First-principles data

Task: estimate the hybrid DFT (HSE06) result for the Fe_{Zr} defect in monoclinic zirconia (net spin moment: 5 μB for charge +1, 4 μB for charge 0) (remark: the spin is unsure; the host also self-traps holes; from an extrapolated curve; such barriers missed their lab check, and real ones can be far lower).
Answer: classical hole-capture energy barrier from the crossing of the configuration-coordinate curves, initial charge 0 0.04 eV and nonradiative hole capture barrier in the Marcus approximation, charge state 0 before capture 0.04 eV

Q: What does r2SCAN on HSE06 geometries give for arsenic replacing silicon complexed with vanadium replacing silicon in 4H-silicon carbide (polytype: 4H, defect charge: +1, total spin: 1/2, sites: hexagonal Si and quasi-cubic Si, approx. defect point group: Cs)?
A: The integrated spin density summed over all As sites is 0.02 electrons, the integrated spin density summed over all C sites is -0.04 electrons, the integrated spin density summed over all Si sites is 0.06 electrons and the integrated spin density summed over all V sites is 0.96 electrons.

Task: estimate the DFT (r2SCAN) result for an O atom (bonded to 2 In and 1 Ga; to 3 In and 1 Ga without the defect; 3.07 Å from the defect) at an O vacancy (charge +2; the missing O was bonded to 3 In and 1 Ga; nearest metals In at 2.0 Å, In at 2.1 Å, Ga at 2.3 Å, In at 2.5 Å and Ga at 3.3 Å) in amorphous In-Ga-O with In:Ga = 1:1 (remark: not checked against measurements; a learned potential made the glass; without the cell's charged background, about 0.2 eV higher per unit of positive charge; with the core hole its sign may differ).
Answer: O 1s binding energy shift in the initial-state approximation, relative to the O mean in the pristine film 0.46 eV and initial-state chemical shift of the O 1s XPS binding energy from the same atom's defect-free value 0.05 eV

Q: What does r2SCAN on HSE06 geometries give for the Pb_{Si} defect in β-silicon nitride (space group P63/m) (charge -1, spin 1/2, about Cs symmetry, nucleus: Si with 4 N at 1.65 to 1.76 Å, 3.04 Å from the atom with the most spin, mean of 2 alike) (remark: this charge is never the stable one)?
A: The Voronoi spin population of the atom is 0.003 electrons.

Task: estimate the HSE06 on r2SCAN geometries result for an O atom (bonded to 3 In and 1 Ga at 1.94 to 2.27 Å) in amorphous In-Ga-O with In:Ga = 2:1 (non-defective cell, melt-quench realization 3) (remark: such values missed their lab check; a learned potential made the glass; the sign means little, as η is near 1).
Answer: electric quadrupole coupling constant C_Q of the O-17 nucleus 2.06 MHz

Task: estimate the r2SCAN + Landauer transport result for Mn substituting for Ni at the Σ5 (210)[001] symmetric tilt grain boundary in CsCl-type NiAl (1.36 solute atoms per nm²) (remark: this method missed its lab check on pure metals' clean boundaries; what a magnetic solute adds depends strongly on the functional; may not be converged).
Answer: spin-up specific resistance 1.67 fΩ m² and spin-down specific resistance 2.18 fΩ m²

Task: estimate the DFT (r2SCAN) result for the (Be_{Ga} + V_{O}) complex in beta-gallium oxide (space group C2/m) (mean bond lengths 2.00 Å to the 6 O neighbours of the Ga site and 1.87 Å to the 3 Ga neighbours of the O site, net magnetization 1 μB at charge 0 and 0 μB at charge -1, metastable configuration of charge 0) (remark: one charge is never the lowest (negative U); the host also self-traps holes; such barriers missed their lab check, and real ones can be far lower).
Answer: nonradiative hole capture barrier in the Marcus approximation, charge state -1 before capture 0.02 eV

Q: What does PBEsol on HSE06 geometries give for the (Ga_{Al} + V_{Al}) complex in corundum (alumina) (charge -1, spin 1, about C1 symmetry, nucleus: Al with 6 O at 1.89 to 1.94 Å, part of the defect, 3.74 Å from the atom with the most spin) (remark: the isotropic part lacks core polarization)?
A: The ²⁷Al isotropic hyperfine coupling constant is -0.76 MHz and the ²⁷Al dipolar hyperfine coupling b (A_∥ = a_iso + 2b) is 0.22 MHz.

Q: What does ωB97X-D3(BJ) give for the TS of the silylation CrO2Cl2(g) + Si2Cl6(g) → CrO2(SiCl3)Cl(g) + SiCl4(g) (on the singlet potential energy surface)?
A: The interatomic distance R(Cr-Cl) of the cleaving bond is 2.29 Å, the Mayer bond order of the breaking Cr–Cl bond is 0.72, the d(Si–Si) of the breaking bond is 2.73 Å, the Mayer BO (Si-Si, breaking) is 0.40, the interatomic distance R(Cr-Si) of the incipient bond is 2.85 Å and the Mayer bond index for the forming Cr-Si bond is 0.39.

Task: estimate the RPBE on rescaled r2SCAN geometries result for the bound O–vacancy pair, with the vacancy on the C site, in vanadium carbide (space group Fm-3m) (O in 6-fold V coordination) (remark: not checked against measurements; run without spin, though r2SCAN would give the crystal moments).
Answer: E_b of interstitial O to the vacancy (no ZPE, E_b > 0 for attraction) 2.57 eV and O–vacancy binding energy (relative to interstitial O, positive for attraction, with r2SCAN ZPE correction) 2.57 eV

Q: What does HISS give for interstitial H near the interface of GeO2 on Ge(111) (2.9 Å into the Ge from interface 1, bonded to 1 Ge at charge +1, bonded to 1 Ge at charge -1, Fermi level at the VBM of Ge, against H2 molecules) (remark: one site in one model; its depth differs with its charge; not checked against measurements)?
A: The formation energy of the defect with charge q = +1 is 0.81 eV.

Q: What does DD-PBE0 on HSE06 geometries give for Y on Hf's site next to interstitial Cu in monoclinic HfO2 (space group P21/c) (charge +1, spin 1/2, about C1 symmetry, nucleus: Cu with 4 O at 1.90 to 1.92 Å and 2 Hf at 2.55 Å, part of the defect and with the most spin) (remark: transition-metal guests' couplings missed their lab check; the orbital term is left out, and may be large)?
A: The anisotropic part (A∥ − A_iso)/2 of the ⁶³Cu hyperfine interaction is -250 MHz.

Q: What does TASK on r2SCAN geometries give for crystalline AlP (F-43m) containing 6.25 Zn_Al impurities per hundred Al sites (1.5×10²¹ cm⁻³) (periodically repeated neutral dopants, lattice constants fixed at the undoped r2SCAN values, no SOC) (remark: not checked against measurements)?
A: The ratio of doped to pristine band group velocity at the Fermi level, with supercell folding corrected for is 1, the spectral weight retained by the unfolded band at E_F is 71 %, the site-projected band weight on Zn (Fermi surface) is 7.1 % and the host band weight on the substitution site before doping (at the Fermi surface) is 1.0 %.

Task: estimate the DFT (r2SCAN) result for the recoil ejection of Si from the surface of amorphous SiO2 with a free OH surface concentration of 1.4 × 10¹⁴ cm⁻² (primary knock-on atom Si, 1.27 Å deeper than the outermost atom, 4 Si–O bonds to the slab, directed along the normal toward vacuum, 1.45 nm² cell, 0 K) (remark: not checked against measurements; a learned potential made the glass).
Answer: energy to remove a neutral Si atom to infinity without relaxation 19.47 eV

Q: What does r2SCAN with half a core hole give for an O atom (neighbours In at 2.06 Å (which has 5 O), In at 2.12 Å (6 O), In at 2.17 Å (7 O)) in a-In–Ga–Zn–O with cation ratio In:Ga:Zn = 3:1:1 (pristine structure from quench run 7, 1 eV line broadening, absolute energy scale set by the measured peak of ZnO) (remark: such values missed their lab check; a learned potential made the glass)?
A: The photon energy at which the O K-edge absorption cross section first reaches 0.25 Mb is 531.31 eV, the centre of gravity of the oxygen K-edge X-ray absorption spectrum over 528–548 eV is 538.45 eV, the O K-edge XAS peak position (1st of 2 peaks) is 533.2 eV and the O K-edge absorption peak energy (2nd of 2 peaks) is 538.5 eV.

Q: What does r2SCAN+rVV10 give for the reaction Hf-O + HBr → Hf-Br + H-O of one molecule with one Hf-O bond in amorphous Hf2Si2O5N2 network (Hf bonded to 5 O and 1 N is attacked and O bonded to 1 Si and 2 Hf leaves, its remaining bonds at 94° and 162° to the one 2.01 Å bond chosen for a low TS) (remark: a learned potential made the glass; other bonds change too; the molecule falls apart with no barrier)?
A: The ZPE correction to ΔE_rxn (relative to the separated gas molecule and glass) is 0.17 eV.

Task: estimate the RPBE result for a single Si adatom on Au(111) (remark: not checked against measurements).
Answer: energy change on adsorbing an isolated atom on the surface (negative if bound) -3.750 eV

Q: What does PBE0-D3(BJ)//ωB97X-D3(BJ) give for the oxidative addition reaction NiCl2 + CH3OH → NiH(CH3O)Cl2 in the gas phase (remark: the same calculation in ωB97M-V missed its lab check on transition metals' reaction enthalpies; a species has a lower, rearranged form; a species is a high-lying triplet, not what would really form)?
A: The enthalpy change from reactants to products at 298 K is 212.0 kJ/mol.

Task: estimate the PBE0-D3(BJ)//ωB97X-D3(BJ) result for the gas-phase oxidative addition IrH(CO)3 + HI → IrH2I(CO)3 (remark: the same calculation in ωB97M-V missed its lab check on activation energies).
Answer: Δ‡H at 298 K (singlet PES, referenced to separated reactants) -35.2 kJ/mol

Task: estimate the optB86b-vdW on r2SCAN geometries result for Mo impurity in iridium oxide (space group P42/mnm) (rich limits from the elemental reference phases or the onset of spontaneous vacancy formation, neglecting secondary compound phases) (remark: not checked against measurements).
Answer: equilibrium E_a for interstitial diffusion from the ground-state site, Ir-rich 6.03 eV and equilibrium E_a for interstitial diffusion from the ground-state site, O-rich 8.86 eV

Q: What does harmonic transition-state theory on optB88-vdW//rev-vdW-DF2 give for the reaction Pt(CH3)3(Cp)* → Pt(cyclo[CCHCHCHCH])(CH3)3* + H* on Pt(111) (remark: the same calculation in rev-vdW-DF2 missed its lab check on barriers; an adsorbate's ring lies on the surface, and has nearly left its metal; a pose with a barely broken bond is lower; the barrier may be too low, as DFT didn't follow the whole path)?
A: The lg(k_rev/s⁻¹) at 300 °C, site-normalised, unit coverages is -3.7.

Task: estimate the DFT (r2SCAN) result for an O atom (bonded to 4 Zn; 2.53 Å from the defect) at an O vacancy with one H 4.2 Å away (charge -1; as H on metal; the missing O was bonded to 4 Zn; the metals nearest to the vacant site are Zn at 1.5 Å, Zn at 1.7 Å, In at 2.1 Å, Zn at 2.7 Å and Zn at 3.3 Å) in a-In–Ga–Zn–O with cation ratio In:Ga:Zn = 1:1:4 (remark: such values missed their lab check; a learned potential made the glass; it may ionize in a larger cell; metals trap two of the electrons, and in HSE06 such forms are almost never as stable as charge +1).
Answer: electric quadrupole coupling constant C_Q of the O-17 nucleus -1.24 MHz and quadrupolar asymmetry 0.54

Task: estimate the r2SCAN+rVV10//rev-vdW-DF2 result for CH3O(ad) on a Ru(0001) slab preloaded with 2.5 acac ligands per nm² (1.59 nm² cell, acac: acetylacetonate) (remark: the same calculation in rev-vdW-DF2 missed its lab check on clean surfaces).
Answer: formation energy w.r.t. CH4(g) + H2O(g) + H2(g) 0.51 eV

Task: estimate the PBEsol on rescaled r2SCAN geometries result for a free-standing 1.3 nm thick (110) film of Al3Sc (space group Pm-3m) (9 atomic layers, both faces Al-terminated, with 4.2 F atoms/nm² adsorbed in an ordered layer on the top face, 300 K, current along [1-10]) (remark: not checked against measurements).
Answer: conductance per unit width in the ballistic limit (Fermi energy shifted by -0.2 eV) 7.72 G₀/nm, conductance per unit width in the ballistic limit (Fermi energy shifted by -0.1 eV) 7.85 G₀/nm, conductance per unit width in the ballistic limit (Fermi energy shifted by +0.1 eV) 7.22 G₀/nm and conductance per unit width in the ballistic limit (Fermi energy shifted by +0.2 eV) 7.17 G₀/nm